1. Sc3TiB8 [P6/mmm]: DFT (r2SCAN) energy of formation -0.94 eV per atom
2. Li3Rh4As [R-3m]: DFT (r2SCAN) energy of formation -0.32 eV per atom
3. ordered CuSiAs1.5P0.5 [P21/m]: DFT (r2SCAN) energy of formation -0.01 eV per atom
4. SrGeSF [R-3m]: r2SCAN+rVV10 energy of formation -2.25 eV per atom
5. KNaZnIn2O5 [P3m1]: DFT (r2SCAN) energy of formation -1.79 eV per atom
6. Ta2Fe3Co [P63/mmc]: DFT (r2SCAN) energy of formation -0.09 eV per atom
7. Ga9Al3O17 [R3m]: DFT (r2SCAN) energy of formation -2.29 eV per atom
8. CuSeS [P213]: r2SCAN+rVV10 energy of formation -0.16 eV per atom
9. Cu3W2O9 [Pnma]: r2SCAN+U energy of formation -1.56 eV per atom
10. Al4As2S3 [P1]: r2SCAN+rVV10 energy of formation -0.93 eV per atom
11. Ni3PdSi4 [P21/m]: DFT (r2SCAN) energy of formation -0.46 eV per atom
12. Ti4NbN5 [C2/m]: DFT (r2SCAN) energy of formation -1.78 eV per atom
13. Pd6Ag5Zn [Immm]: DFT (r2SCAN) energy of formation -0.15 eV per atom
14. AcAu5 [P6/mmm]: DFT (r2SCAN) energy of formation -0.53 eV per atom
15. Ti2Ta2C3Cl2 [P-3m1]: DFT (LDA) energy of formation -1.21 eV per atom
16. Ni6ZrO8 [Fm-3m]: DFT (r2SCAN) energy of formation -1.56 eV per atom
17. CdZnInOF5 [Pna21]: r2SCAN+rVV10 energy of formation -2.45 eV per atom
18. TaNb2Te [P4/nmm]: r2SCAN+rVV10 energy of formation -0.25 eV per atom
19. HgNiMn2O6 [C2/m]: r2SCAN+U energy of formation -1.45 eV per atom
20. Li2Ca6Sc4O11 [Pmmm]: DFT (r2SCAN) energy of formation -2.97 eV per atom
21. ScTi4C4O [I4/m]: DFT (r2SCAN) energy of formation -1.42 eV per atom
22. ScBeSi [P-6m2]: DFT (r2SCAN) energy of formation -0.63 eV per atom
23. Sn2AsS [R-3m]: DFT-PBEsol energy of formation -0.22 eV per atom
24. NbIn4S2 [P-3m1]: r2SCAN+rVV10 energy of formation -0.56 eV per atom
25. NdPtSe3 [Cmcm]: DFT (r2SCAN) energy of formation -1.21 eV per atom
26. NiPt2Al6 [P-3m1]: DFT-PBEsol energy of formation -0.72 eV per atom
27. Lu4Ir7As6 [Im-3m]: DFT (r2SCAN) energy of formation -0.86 eV per atom
28. LiLaInNbN4 [I-4]: DFT (r2SCAN) energy of formation -0.94 eV per atom
29. WO3 [P31m]: DFT (r2SCAN) energy of formation -2.30 eV per atom [experimental value: WO3 (P21/c): formation enthalpy -201.45 kcal/mol (298 K, yellow form)]
30. Zn(OH)2·H2O [P1]: DFT (r2SCAN) energy of formation -1.16 eV per atom
31. TiBr2 [P63/mmc]: optB86b-vdW energy of formation -1.18 eV per atom [experimental value: TiBr2 (P-3m1): formation enthalpy -390.8 kJ/mol, or -1.35 eV/atom (298 K)]
32. Ga2Al4O9 [P-3c1]: DFT (r2SCAN) energy of formation -2.89 eV per atom